Simulation summary

W5Si3 (P4/nmm); r2SCAN; volume: 14.5 Å³ per atom
W6Al4Ge3Si4 (I4/mmm); r2SCAN; modulus of rigidity (G): 123 GPa; Young's modulus E: 305 GPa
Ir (C2/m); r2SCAN; D_calc: 20.63 g/cm³; signed distance to the hull of all other phases (positive above): 234 meV per atom; atomization energy per atom: 6.89 eV per atom; electronic DOS g(EF): 0.97 per eV per atom [experimental value: Ir (Fm-3m): cohesive energy 165 kcal/mol (heat of atomization); Ir (ccp, Fm-3m): density 22.65 g/cm³ (293 K)]
SnInRhZr7 (P4/mmm); PBEsol; formation enthalpy: -0.42 eV per atom
Ta4S (P4/nmm); r²SCAN+D4; volume: 17.6 Å³ per atom
CuSiO3 (P2/m); r²SCAN+U; highest magnetic moment on any atom: 0.75 μ_B; magnetization: 0.00 T; magnetic energy difference ΔE = E_other − EFM (lowest-energy other order): -2 meV per magnetic atom
HfZrPd (P4/nmm); PBEsol; D_calc: 10.87 g/cm³; signed distance to the hull of all other phases (positive above): 60 meV per atom; electronic DOS g(EF): 0.77 per eV per atom
AlMg2Ge2P5 (C2221); G0W0 with the Wannier-Mott model (from r²SCAN) (remark: estimated for the indirect exciton, with the direct one at 2.45 eV, and with the binding by the Wannier-Mott model); computed optical bandgap at the G0W0/BSE level: 2.31 eV
Al4NiBeO8 (R-3m); r²SCAN+U; computed smallest direct gap: 4.42 eV
Sn2GeO6 (P321); r²SCAN+rVV10; D_calc: 6.85 g/cm³; signed distance to the hull of all other phases (positive above): 9 meV per atom; atomization energy per atom: 5.01 eV per atom
Ti2CN (110) surface (P4/mmm); r2SCAN; WF: 3.47 eV
Ga3Ba8 (010) surface (C2/m); r²SCAN+rVV10; surface energy σ: 0.52 J/m²